Simulation summary

Calculations on a (001)-oriented film of NiFe intermetallic (thickness ≈ 9 Å, indexed as {10-10} in the underlying hexagonal cell, Cu substituted for the outermost Fe) with PBEsol yield a net magnetic moment μ of 0.9 μB per atom.
With r2SCAN, we obtain for the (1 0 0) surface plane of Pt3Ni4 intermetallic (C2/m, #12) (16.0 Å slab) a net magnetic moment μ of 0.6 μB per atom.